Computed values

With vdW-DF, we obtain for the (0001) surface of Sc3Ga (space group P63/mmc) (9.8 Å film) a theoretical band gap of 0.00 eV.